{"compound": "Si migration along the Si³⁺–O–Si⁴⁺ bridge at the Si(110)/SiO2 interface under -3.0% strain (model D, crossing 7, ∠Si–O–Si = 127°)", "method": "HSE06 (VASP, on a learned potential's structure, mesh: 2)", "formation energy E_f relative to the atom in bulk crystalline Si [eV]": 4.90}